| Crystal | Case | Functional | Remark | net per-cycle Rh growth at 100 °C [atoms/nm²] |
|---|---|---|---|---|
| plasma-free ALD of Rh metal on Rh(100) with [RhCl(PF3)2]2 and O3 | doses: 10 Pa for 2 s then 100 Pa for 10 s, with 5 s purges | a mean-field microkinetic model on r2SCAN+rVV10//rev-vdW-DF2 (worse than guessing on published processes) | this model missed its lab check; saturation is unsure, as dense layers rebuild the surface; no growth of Rh, with solid RhO2 favoured; that may be false, as this functional puts deposition too far uphill | 0.00 |